Simulation summary

## amorphous SiO₂ surface bearing 4.1 OH groups per nm², reaction C11H19O2* + H* → Hthd at a full inhibitor layer of 2,2,6,6-tetramethyl-3,5-heptanedione (enol) (bound by Hthd + OH* → C11H19O2* + H2O; 1.4 per nm²), 1.45 nm² cell
r²SCAN+rVV10 results
remark: one patch of a glass that a learned potential made; the reference surface relaxed to a lower form; the slab has a lower form
O–Si bond length of the newly formed bond in the product: 1.70 Å